Simulation summary

Crystal & Space group & System & Theory & Remark & Result \\
\hline
HfCrSi & Pnma & (010) face, 6.8-Å-thick slab & HSE06 & doubtful: it includes the strain energy of another functional's geometry & surface energy 2.64 J/m² \\
Mo6SnSe8 Chevrel phase & - & - & r²SCAN+SOC & - & density of states within about 0.4 eV of the Fermi level 0.431 states/eV per atom \\
CaZn2AlSi & I-4m2 & neutral Zn-on-Al antisite, 25-atom cell, from the pure elements & HSE06 & doubtful: it includes the strain energy of another functional's geometry & formation energy 0.08 eV \\
SrMg2H6 & P-31m & - & TASK & doubtful & hole mass (harmonic mean over directions) 1.084 m_e \\
CsAuF6 & R-3m & (11-20) face, 16.1-Å-thick slab & HSE06 & - & calculated band gap 4.63 eV \\
Mg8YAg4 & C2/m & neutral point defect V_Mg (14-fold site), simulation box of 26 atoms & r2SCAN & - & density of states within about 0.4 eV of the Fermi level 0.469 states/eV per atom \\
Sr2MgIn7 & P-4m2 & - & HSE06 & - & density of states within about 0.4 eV of the Fermi level 0.247 states/eV per atom \\
V3Rh7 & C2/m & - & PBEsol & - & bulk modulus 277 GPa \\
Ca3LaAu4 & Im-3m & - & r2SCAN & - & lattice constant a 7.295 Å \\
Cs5KBi2 & P-6m2 & neutral point defect V_Cs (next to 4 Bi and 7 Cs), relative to the pure elements, supercell of 32 atoms & r2SCAN & - & formation energy 0.91 eV \\
Sr2AsCl & R-3m & (11-20) surface, 8.9 Å film & r2SCAN & - & surface energy 0.72 J/m² \\
SnSiGe4C2 & Pm & - & HSE06 & - & calculated band gap 0.00 eV \\
Mg4GaSn5 & P4/mmm & - & HSE06 & doubtful: it includes the strain energy of another functional's geometry & formation energy -0.04 eV per atom \\
Y2Al & Pnma & (001) face, 14.1-Å-thick slab & PBEsol & - & surface energy 1.36 J/m² \\
SrCa3Ag8Al8 & I4mm & - & PBEsol & - & formation energy -0.27 eV per atom \\
Au2Ag & Pnma & neutral Ag-on-Au antisite (site 2 of 2), 24-atom cell, Au-rich & PBEsol & - & formation energy 0.11 eV \\
Sr2ZnO3 & Pnma & point defect S_O (site 1 of 3), site fraction 1/24 & SevenNet-l3i5 (machine-learned potential) & - & substitution energy 1.82 eV \\
Zr7Te & Fm-3m & neutral Te-on-Zr antisite (next to 12 Zr), 32-atom cell, Zr-rich & r2SCAN & - & formation energy 0.14 eV \\
Ba2Pt3PdGa4 & C222 & point defect Pb_Ga (site 2 of 3), site fraction 1/12 & HSE06 & - & substitution energy 0.72 eV \\
Sc6AlN7 & C2/m & neutral N vacancy (site 3 of 4), 42-atom cell, from the pure elements & HSE06 & doubtful: it includes the strain energy of another functional's geometry & formation energy 3.91 eV \\
3R-TaSe2 & - & point defect Bi_Ta, x_Bi = 25% & LDA & - & density of states within about 0.4 eV of the Fermi level 0.428 states/eV per atom \\
Mg5Ga4Al4 & I4/m & - & r2SCAN & - & lattice constant a 10.87 Å; lattice constant c 4.112 Å; density 3.474 g/cm³; mean distance to the nearest neighbour 2.700 Å; shortest distance between two atoms 2.611 Å \\
MgSnGe2O6 & R3 & - & r²SCAN+SOC & - & mean electron effective mass 0.35 electron masses \\
tetragonal perovskite KNbO3 & - & point defect Co_Nb, x_Co = 16.7% & PBEsol & - & net spin moment of the cell 1.996 μB; largest spin moment on one atom 1.055 μB \\